| Crystal | System | Method | Remark | Result |
|---|---|---|---|---|
| amorphous In-Ga-Zn oxide (In:Ga:Zn = 1:3:6) | O atom (bonded to 4 Zn; 2.83 Å from the defect) at interstitial H (charge -1; as a hydroxyl; nearest metals Zn at 2.5 Å, Zn at 2.6 Å, In at 2.7 Å, In at 2.8 Å and In at 3.1 Å) | r2SCAN meta-GGA | not checked against measurements; a learned potential made the glass; metals trap two of the electrons, and in HSE06 such forms are almost never as stable as charge +1; without the cell's charged background, about 0.2 eV higher per unit of positive charge; with the core hole its sign may differ | initial-state oxygen 1s core-electron binding energy minus its mean value in the film without defects 0.27 eV; O 1s binding energy shift in the initial-state approximation, relative to the same atom without the defect 0.56 eV |
| amorphous In-Ga-O with In:Ga = 1:1 | O atom (bonded to 3 Ga; 3.95 Å from the defect) at interstitial H (charge +1; as a hydroxyl; nearest metals Ga at 2.4 Å, Ga at 2.4 Å, In at 2.8 Å, In at 2.9 Å and Ga at 3.0 Å) | r2SCAN meta-GGA | not checked against measurements; a learned potential made the glass; includes a lasting rearrangement of the glass; without the cell's charged background, about 0.2 eV higher per unit of positive charge; with the core hole its sign may differ | initial-state oxygen 1s core-electron binding energy minus its mean value in the film without defects -0.21 eV; O 1s binding energy shift in the initial-state approximation, relative to the same atom without the defect 0.15 eV |
| amorphous In-Ga-Zn oxide (In:Ga:Zn = 3:2:1) | O atom (bonded to 2 In and 1 Ga; 3.00 Å from the defect) at interstitial H (charge -1; as a hydroxyl; nearest metals In at 2.6 Å, Zn at 2.6 Å, In at 2.7 Å, Ga at 2.8 Å and Ga at 3.0 Å) | r2SCAN meta-GGA | not checked against measurements; a learned potential made the glass; it may ionize in a larger cell; metals trap two of the electrons, and in HSE06 such forms are almost never as stable as charge +1; without the cell's charged background, about 0.2 eV higher per unit of positive charge; with the core hole its sign may differ | initial-state oxygen 1s core-electron binding energy minus its mean value in the film without defects -0.41 eV; O 1s binding energy shift in the initial-state approximation, relative to the same atom without the defect 0.06 eV |
| amorphous In-Zn-O with In:Zn = 2:1 | O atom (bonded to 2 In and 1 Zn; 2.63 Å from the defect) at an O vacancy holding one H (charge +1; as H on metal; the missing O was bonded to 3 In and 1 Zn; nearest metals In at 2.1 Å, Zn at 2.4 Å, In at 2.6 Å, In at 2.7 Å and In at 3.0 Å) | r2SCAN meta-GGA | not checked against measurements; a learned potential made the glass; includes a lasting rearrangement of the glass; without the cell's charged background, about 0.2 eV higher per unit of positive charge; with the core hole its sign may differ | initial-state oxygen 1s core-electron binding energy minus its mean value in the film without defects 0.06 eV; O 1s binding energy shift in the initial-state approximation, relative to the same atom without the defect -0.11 eV |
| amorphous In-Ga-Zn oxide (In:Ga:Zn = 3:1:1) | O atom (neighbours Ga at 1.88 Å (which has 4 O), Ga at 2.09 Å (5 O), In at 2.15 Å (5 O)), defect-free, quenched sample 6 | r2SCAN meta-GGA | not checked against measurements; a learned potential made the glass | initial-state oxygen 1s core-electron binding energy minus its mean value in the film without defects -0.35 eV |
| amorphous In-Ga-Zn oxide (In:Ga:Zn = 2:3:1) | O atom (bonded to 3 In and 1 Ga; 2.59 Å from the defect) at interstitial H (charge -1; as H on metal; nearest metals Ga at 1.9 Å, Ga at 2.0 Å, In at 2.0 Å, Zn at 2.6 Å and In at 3.3 Å) | r2SCAN meta-GGA | not checked against measurements; a learned potential made the glass; usually not the lowest form at this charge; without the cell's charged background, about 0.2 eV higher per unit of positive charge; with the core hole its sign may differ | initial-state oxygen 1s core-electron binding energy minus its mean value in the film without defects -0.13 eV; O 1s binding energy shift in the initial-state approximation, relative to the same atom without the defect -0.03 eV |
| amorphous InGaZnO_x (In/Ga/Zn molar ratio 1/2/1) | O atom (bonded to 1 In, 2 Ga and 1 Zn; 3.79 Å from the defect) at interstitial H (charge -1; as a hydroxyl; nearest metals Ga at 2.2 Å, Zn at 2.4 Å, Zn at 2.5 Å, Ga at 2.5 Å and Zn at 2.6 Å) | r2SCAN meta-GGA | not checked against measurements; a learned potential made the glass; metals trap two of the electrons, and in HSE06 such forms are almost never as stable as charge +1; includes a lasting rearrangement of the glass; without the cell's charged background, about 0.2 eV higher per unit of positive charge; with the core hole its sign may differ | initial-state oxygen 1s core-electron binding energy minus its mean value in the film without defects -0.02 eV; O 1s binding energy shift in the initial-state approximation, relative to the same atom without the defect 0.02 eV |
| amorphous InGaZnO_x (In/Ga/Zn molar ratio 1/3/2) | O atom (bonded to 2 Ga and 1 Zn; 2.61 Å from the defect) at interstitial H (charge -1; as a hydroxyl; nearest metals Ga at 2.3 Å, Zn at 2.4 Å, Zn at 2.7 Å, In at 2.8 Å and Ga at 2.8 Å) | r2SCAN meta-GGA | not checked against measurements; a learned potential made the glass; metals trap two of the electrons, and in HSE06 such forms are almost never as stable as charge +1; includes a lasting rearrangement of the glass; without the cell's charged background, about 0.2 eV higher per unit of positive charge; with the core hole its sign may differ | initial-state oxygen 1s core-electron binding energy minus its mean value in the film without defects 0.09 eV; O 1s binding energy shift in the initial-state approximation, relative to the same atom without the defect 0.11 eV |
| amorphous In-Ga-Zn oxide (In:Ga:Zn = 2:1:3) | O atom (bonded to 1 Ga and 2 Zn; 2.46 Å from the defect) at an O vacancy holding one H (charge -1; as H on metal; the missing O was bonded to 1 In, 1 Ga and 1 Zn; nearest metals Zn at 1.7 Å, Ga at 1.7 Å, In at 2.3 Å, In at 2.8 Å and Zn at 3.2 Å) | r2SCAN meta-GGA | not checked against measurements; a learned potential made the glass; it may ionize in a larger cell; metals trap two of the electrons, and in HSE06 such forms are almost never as stable as charge +1; without the cell's charged background, about 0.2 eV higher per unit of positive charge; with the core hole its sign may differ | initial-state oxygen 1s core-electron binding energy minus its mean value in the film without defects -0.44 eV; O 1s binding energy shift in the initial-state approximation, relative to the same atom without the defect -0.33 eV |
| amorphous InGaZnO4 with a low mass density of 5.24 g cm⁻³ | O atom (bonded to 1 In and 2 Ga; 2.22 Å from the defect) at interstitial H (charge +1; as a hydroxyl; nearest metals Ga at 2.4 Å, Ga at 2.6 Å, In at 2.8 Å, In at 3.1 Å and Zn at 3.3 Å) | r2SCAN meta-GGA | not checked against measurements; a learned potential made the glass; includes a lasting rearrangement of the glass; without the cell's charged background, about 0.2 eV higher per unit of positive charge; with the core hole its sign may differ | initial-state oxygen 1s core-electron binding energy minus its mean value in the film without defects 0.11 eV; O 1s binding energy shift in the initial-state approximation, relative to the same atom without the defect 0.20 eV |
| amorphous In-Ga-O with In:Ga = 1:5 | O atom (bonded to 3 Ga; 3.07 Å from the defect) at an O vacancy holding one H (charge -1; as H on metal; the missing O was bonded to 3 Ga; nearest metals Ga at 1.6 Å, Ga at 1.8 Å, Ga at 2.5 Å, Ga at 3.4 Å and Ga at 3.6 Å) | r2SCAN meta-GGA | not checked against measurements; a learned potential made the glass; metals trap two of the electrons, and in HSE06 such forms are almost never as stable as charge +1; without the cell's charged background, about 0.2 eV higher per unit of positive charge; with the core hole its sign may differ | initial-state oxygen 1s core-electron binding energy minus its mean value in the film without defects 0.13 eV; O 1s binding energy shift in the initial-state approximation, relative to the same atom without the defect -0.24 eV |
| amorphous InGaZnO_x (In/Ga/Zn molar ratio 1/4/1) | O atom (bonded to 1 In, 2 Ga and 1 Zn; 2.51 Å from the defect) at an O vacancy holding one H (charge -1; as H on metal; the missing O was bonded to 1 In, 1 Ga and 1 Zn; nearest metals Zn at 2.2 Å, Ga at 2.2 Å, In at 2.5 Å, Ga at 2.8 Å and Zn at 3.1 Å) | r2SCAN meta-GGA | not checked against measurements; a learned potential made the glass; it may ionize in a larger cell; metals trap two of the electrons, and in HSE06 such forms are almost never as stable as charge +1; without the cell's charged background, about 0.2 eV higher per unit of positive charge; with the core hole its sign may differ | initial-state oxygen 1s core-electron binding energy minus its mean value in the film without defects 0.05 eV; O 1s binding energy shift in the initial-state approximation, relative to the same atom without the defect 0.10 eV |
| amorphous In-Ga oxide (In:Ga = 2:1) | O atom (bonded to 4 In; 2.83 Å from the defect) at interstitial H (charge +1; as a hydroxyl; nearest metals In at 2.5 Å, In at 2.7 Å, Ga at 2.7 Å, In at 2.7 Å and In at 2.9 Å) | r2SCAN meta-GGA | not checked against measurements; a learned potential made the glass; without the cell's charged background, about 0.2 eV higher per unit of positive charge; with the core hole its sign may differ | initial-state oxygen 1s core-electron binding energy minus its mean value in the film without defects -0.26 eV; O 1s binding energy shift in the initial-state approximation, relative to the same atom without the defect 0.11 eV |
| amorphous In-Zn-O with In:Zn = 1:5 | O atom (bonded to 1 In and 3 Zn; 2.85 Å from the defect) at an O vacancy holding two H (charge 0; as two H on metals; the missing O was bonded to 4 Zn; nearest metals Zn at 1.9 Å, Zn at 1.9 Å, Zn at 2.3 Å, Zn at 2.4 Å and Zn at 3.1 Å) | r2SCAN meta-GGA | not checked against measurements; a learned potential made the glass; with the core hole its sign may differ | initial-state oxygen 1s core-electron binding energy minus its mean value in the film without defects -0.33 eV; O 1s binding energy shift in the initial-state approximation, relative to the same atom without the defect -0.12 eV |
| amorphous Ga-Zn-O with Ga:Zn = 5:1 | O atom (bonded to 3 Ga and 1 Zn; 3.03 Å from the defect) at interstitial H (charge -1; as a hydroxyl; nearest metals Ga at 2.4 Å, Ga at 2.6 Å, Zn at 2.7 Å, Ga at 3.0 Å and Ga at 3.2 Å) | r2SCAN meta-GGA | not checked against measurements; a learned potential made the glass; metals trap two of the electrons; includes a lasting rearrangement of the glass; without the cell's charged background, about 0.2 eV higher per unit of positive charge; with the core hole its sign may differ | initial-state oxygen 1s core-electron binding energy minus its mean value in the film without defects 0.32 eV; O 1s binding energy shift in the initial-state approximation, relative to the same atom without the defect -0.20 eV |
| amorphous Ga-Zn-O with Ga:Zn = 1:5 | O atom (bonded to 1 Ga and 3 Zn; to 1 Ga and 2 Zn without the defect; 2.59 Å from the defect) at an O vacancy holding two H (charge +2; as one H on metal and a hydroxyl; the missing O was bonded to 1 Ga and 3 Zn; nearest metals Ga at 1.7 Å, Zn at 2.1 Å, Zn at 2.1 Å, Zn at 2.3 Å and Zn at 3.4 Å) | r2SCAN meta-GGA | not checked against measurements; a learned potential made the glass; without the cell's charged background, about 0.2 eV higher per unit of positive charge; with the core hole its sign may differ | initial-state oxygen 1s core-electron binding energy minus its mean value in the film without defects 0.11 eV; O 1s binding energy shift in the initial-state approximation, relative to the same atom without the defect 0.33 eV |